Simulation summary

formula; case; method; P(3p) character of the attached electron's orbital at the anion's equilibrium geometry [%]; Cl(3p) character of the attached electron's orbital at the anion's equilibrium geometry [%]; RMS radius of the excess-electron orbital in the relaxed anion [angstrom]
gaseous P(SiMe3)Cl2; name: dichloro(trimethylsilyl)phosphine; ωB97M-V//ωB97X-D3(BJ); 66; 26; 1.9